We ran r2SCAN on HSE06 geometries on titanium incorporated on the hafnium sublattice (Ti_Hf) in ferroelectric orthorhombic hafnium(IV) oxide (charge +1, spin 1/2, about C1 symmetry, nucleus: Hf with 7 O at 2.03 to 2.26 Å, 2.26 Å from the atom with the most spin) (remark: hardly checked against measurements for such a metal; a lower, rearranged state exists; the electron may be partly the host's own; the isotropic part lacks core polarization) and found that its ¹⁷⁷Hf Fermi contact hyperfine interaction is -8.54 MHz and its dipolar ¹⁷⁷Hf hyperfine coupling constant T (A∥ = a_iso + 2T) is 0.40 MHz.